Computed values

Nb$_2$InScO$_8$ [No. 3] was studied in DFT-r2SCAN, where its Voigt–Reuss–Hill shear modulus equals 68.38 GPa, its Hill Young's modulus E$_H$ equals 182.1 GPa, its ω$_{max}$(Γ) of the simulation cell equals 813.8 1/cm, its ΔH$_{mix}$ relative to InNbO$_4$ (P2/c) and ScNbO$_4$ (P2/c) equals 3.613 meV/atom, its Poisson's ratio (Voigt–Reuss–Hill average) equals 0.331 and its longitudinal wave velocity of the polycrystalline aggregate equals 7.019 km/s.

Within GFN1-xTB (tight binding), Al$_4$P$_3$As [No. 25] is found to have a Voigt–Reuss–Hill shear modulus of 35.88 GPa, a Hill Young's modulus E$_H$ of 91.89 GPa, a Poisson's ratio (Voigt–Reuss–Hill average) of 0.280, a theoretical Vickers hardness (H$_v$, empirical model) of 5.419 GPa, a longitudinal wave velocity of the polycrystalline aggregate of 6.636 km/s and a polycrystalline shear wave velocity of 3.666 km/s.

LaSi2NbO8 [I-4m2] was studied in DFT-r2SCAN, where its Voigt–Reuss–Hill shear modulus equals 69.32 GPa, its Hill Young's modulus E$_H$ equals 185.2 GPa, its C11 equals 341.3 GPa, its C12 equals 51.21 GPa and its C13 equals 126.0 GPa.

Within PET-OMAD-S+D3(BJ) (machine-learned potential), AlGa$_4$In$_2$N$_7$ [No. 44] is found to have a Voigt–Reuss–Hill shear modulus of 79.56 GPa, a Hill Young's modulus E$_H$ of 207.0 GPa, a Poisson's ratio (Voigt–Reuss–Hill average) of 0.301, a theoretical Vickers hardness (H$_v$, empirical model) of 12.01 GPa, a longitudinal wave velocity of the polycrystalline aggregate of 6.710 km/s and a polycrystalline shear wave velocity of 3.580 km/s.

GaIn$_4$PAs$_4$ [No. 44] was studied in PET-OMat-S (machine-learned potential), where its Voigt–Reuss–Hill shear modulus equals 28.25 GPa, its Hill Young's modulus E$_H$ equals 71.84 GPa, its Poisson's ratio (Voigt–Reuss–Hill average) equals 0.271, its theoretical Vickers hardness (H$_v$, empirical model) equals 4.266 GPa, its longitudinal wave velocity of the polycrystalline aggregate equals 4.185 km/s and its polycrystalline shear wave velocity equals 2.344 km/s.

Within PET-MAD-S 1.6 (machine-learned potential), Ga$_6$P$_3$As$_2$Sb [No. 115] is found to have a Voigt–Reuss–Hill shear modulus of 41.90 GPa, a Hill Young's modulus E$_H$ of 103.9 GPa, a C11 of 129.0 GPa, a C12 of 23.51 GPa, a C13 of 47.25 GPa and a C33 of 105.9 GPa.

InTlAg$_2$I$_4$ [No. 10] was studied in MACE-MPA-0 (machine-learned potential), where its Voigt–Reuss–Hill shear modulus equals 4.46 GPa, its Hill Young's modulus E$_H$ equals 12.59 GPa, its Poisson's ratio (Voigt–Reuss–Hill average) equals 0.411, its longitudinal wave velocity of the polycrystalline aggregate equals 2.216 km/s, its polycrystalline shear wave velocity equals 0.860 km/s and its Debye temperature from elastic constants equals 88.00 K.

BiPbAg [No. 12] was studied in DFT-PBEsol, where its Voigt–Reuss–Hill shear modulus equals 14.11 GPa, its Hill Young's modulus E$_H$ equals 39.26 GPa, its Poisson's ratio (Voigt–Reuss–Hill average) equals 0.391, its longitudinal wave velocity of the polycrystalline aggregate equals 2.743 km/s, its polycrystalline shear wave velocity equals 1.161 km/s and its Debye temperature from elastic constants equals 129.2 K.

Within PET-OMat-S (machine-learned potential), GaZn$_2$CaSi [No. 107] is found to have a Voigt–Reuss–Hill shear modulus of 42.24 GPa, a Hill Young's modulus E$_H$ of 103.3 GPa, a C11 of 115.6 GPa, a C12 of 26.42 GPa, a C13 of 34.98 GPa and a C33 of 137.3 GPa.

Al$_4$PtIr [No. 12] was studied in MACE-MPA-0 (machine-learned potential), where its Voigt–Reuss–Hill shear modulus equals 63.47 GPa, its Hill Young's modulus E$_H$ equals 170.2 GPa, its Poisson's ratio (Voigt–Reuss–Hill average) equals 0.340, its longitudinal wave velocity of the polycrystalline aggregate equals 5.285 km/s, its polycrystalline shear wave velocity equals 2.600 km/s and its Debye temperature from elastic constants equals 355.6 K.

Os$_2$SrO$_6$ [No. 162] was studied in DFT-PBEsol, where its Voigt–Reuss–Hill shear modulus equals 35.75 GPa, its Hill Young's modulus E$_H$ equals 95.85 GPa, its C11 equals 207.7 GPa, its C12 equals 138.5 GPa, its C13 equals 64.76 GPa and its C33 equals 89.56 GPa.

Within DFT-HSE06, NiBa$_2$SeO$_6$ [No. 225] (remark: not the ground state) is found to have a Voigt–Reuss–Hill shear modulus of 74.76 GPa, a Hill Young's modulus E$_H$ of 189.6 GPa, a C11 of 198.8 GPa, a C12 of 104.9 GPa, a C44 of 102.1 GPa and a highest spin magnetic moment among all atomic sites of 1.787 μ_B.

magnesium niobate (MgNb$_2$O$_6$) [No. 12] was studied in MACE-MPA-0 (machine-learned potential), where its Voigt–Reuss–Hill shear modulus equals 43.18 GPa, its Hill Young's modulus E$_H$ equals 113.4 GPa, its Poisson's ratio (Voigt–Reuss–Hill average) equals 0.313, its longitudinal wave velocity of the polycrystalline aggregate equals 6.037 km/s, its polycrystalline shear wave velocity equals 3.152 km/s and its Debye temperature from elastic constants equals 446.6 K.

ZrCaSb [No. 129] was studied in PET-OMat-S (machine-learned potential), where its Voigt–Reuss–Hill shear modulus equals 31.90 GPa, its Hill Young's modulus E$_H$ equals 80.75 GPa, its C11 equals 94.61 GPa, its C12 equals 51.56 GPa, its C13 equals 32.11 GPa and its C33 equals 97.04 GPa.

Within DFT-PBEsol, Sc$_2$Hg$_2$Cu$_2$TeS$_5$ [No. 1] is found to have a Voigt–Reuss–Hill shear modulus of 11.70 GPa, a Hill Young's modulus E$_H$ of 33.06 GPa, a Poisson's ratio (Voigt–Reuss–Hill average) of 0.413, a longitudinal wave velocity of the polycrystalline aggregate of 3.811 km/s and a polycrystalline shear wave velocity of 1.468 km/s.

Within PET-OMAD-S (machine-learned potential), Al$_2$CuAg [No. 47] is found to have a Voigt–Reuss–Hill shear modulus of 40.56 GPa, a Hill Young's modulus E$_H$ of 108.2 GPa, a Poisson's ratio (Voigt–Reuss–Hill average) of 0.333, a longitudinal wave velocity of the polycrystalline aggregate of 5.024 km/s, a polycrystalline shear wave velocity of 2.512 km/s and a Debye temperature from elastic constants of 343.6 K.

RuCaSr$_2$S$_6$ [No. 87] was studied in DFT-PBEsol, where its Voigt–Reuss–Hill shear modulus equals 20.72 GPa, its Hill Young's modulus E$_H$ equals 56.63 GPa, its C11 equals 113.6 GPa, its C12 equals 82.26 GPa, its C13 equals 29.56 GPa and its C33 equals 130.3 GPa.

LuRb$_3$Br$_6$ [No. 148] was studied in PET-OMat-S+D3(BJ) (machine-learned potential), where its Voigt–Reuss–Hill shear modulus equals 3.20 GPa, its Hill Young's modulus E$_H$ equals 8.89 GPa, its C11 equals 25.38 GPa, its C12 equals 14.15 GPa, its C13 equals 8.70 GPa and its C33 equals 14.65 GPa.

Within PET-OMAD-S (machine-learned potential), Bi$_2$In$_4$Sr [No. 12] is found to have a Voigt–Reuss–Hill shear modulus of 13.92 GPa, a Hill Young's modulus E$_H$ of 36.82 GPa, a Poisson's ratio (Voigt–Reuss–Hill average) of 0.323, a longitudinal wave velocity of the polycrystalline aggregate of 2.574 km/s, a polycrystalline shear wave velocity of 1.317 km/s and a Debye temperature from elastic constants of 143.8 K.

Ga$_2$Cu$_2$YMg [No. 164] was studied in PET-OMat-S (machine-learned potential), where its Voigt–Reuss–Hill shear modulus equals 43.33 GPa, its Hill Young's modulus E$_H$ equals 109.5 GPa, its C11 equals 156.6 GPa, its C12 equals 59.53 GPa, its C13 equals 43.85 GPa and its C33 equals 104.5 GPa.

Within PET-OMAD-S (machine-learned potential), MoWNbC$_3$ [No. 8] is found to have a Voigt–Reuss–Hill shear modulus of 198.5 GPa, a Hill Young's modulus E$_H$ of 492.0 GPa, a Poisson's ratio (Voigt–Reuss–Hill average) of 0.239, a longitudinal wave velocity of the polycrystalline aggregate of 7.358 km/s, a polycrystalline shear wave velocity of 4.309 km/s and a Debye temperature from elastic constants of 648.0 K.

Within MACE-MPA-0 (machine-learned potential), K$_2$CsAsO$_4$ [No. 121] is found to have a Voigt–Reuss–Hill shear modulus of 9.75 GPa, a Hill Young's modulus E$_H$ of 26.49 GPa, a C11 of 60.41 GPa, a C12 of 16.49 GPa, a C13 of 26.92 GPa and a C33 of 30.70 GPa.

Within DFT-PBEsol, Ba2TlVO6 [Fm-3m] is found to have a Voigt–Reuss–Hill shear modulus of 64.12 GPa, a Hill Young's modulus E$_H$ of 166.5 GPa, a C11 of 231.8 GPa, a C12 of 90.54 GPa and a C44 of 60.11 GPa.

Within PET-OMat-S (machine-learned potential), Au$_5$PtCr$_2$ [No. 139] is found to have a Voigt–Reuss–Hill shear modulus of 31.91 GPa, a Hill Young's modulus E$_H$ of 87.78 GPa, a C11 of 157.0 GPa, a C12 of 88.32 GPa, a C13 of 107.9 GPa and a C33 of 134.9 GPa.